{"formula": "the reaction CO2* → CO* + O* on Rh(211) precovered with 15.0 O per nm²", "case": "1.07 nm² cell", "xc": "RPBE//rev-vdW-DF2", "remark": "the barrier may be too high, as the path starts above the reactants' lowest state; the layer rearranges into a higher form than its reference, and a lower one may exist; the search may have missed a lower arrangement of the layer; it binds differently on the clean surface", "ΔΔE_TS (covered − clean, each vs. gas phase) [eV]": 2.36}
{"formula": "reaction MoCp(CO)2(NO)* → Mo(CO)2(NO)* + (Cp)* on Mo(321) precovered with 1.8 (Cp) per nm²", "case": "1.67 nm² surface supercell", "xc": "optB88-vdW//rev-vdW-DF2", "remark": "the same calculation in rev-vdW-DF2 missed its lab check on clean surfaces' barriers; the barrier may be far too high, as the path may not begin at the reactant's lowest pose; the clean surface's value is doubtful", "ΔΔE_TS (covered − clean, each vs. gas phase) [eV]": 1.02}
{"formula": "splitting of Al(CH3)3* into Al(CH3)2* and CH3* on the aluminum-terminated (001) face of theta-CuAl2 already bearing 1.6 acetylacetonate groups per square nanometer", "case": "1.83 nm² cell, acac: acetylacetonate", "xc": "optB88-vdW//rev-vdW-DF2", "remark": "the same calculation in rev-vdW-DF2 missed its lab check on clean surfaces' barriers; it binds differently on the clean surface; the clean surface's cell may differ in width", "ΔΔE_TS (covered − clean, each vs. gas phase) [eV]": 0.08}
{"formula": "reaction N2H4* → 2 NH2* on Ir(111) precovered with 1.9 (MeCp) per nm²", "case": "1.61 nm² surface supercell", "xc": "rev-vdW-DF2", "remark": "this method missed its lab check on clean surfaces' barriers; the clean surface's cell may differ in width", "ΔΔE_TS (covered − clean, each vs. gas phase) [eV]": 0.56}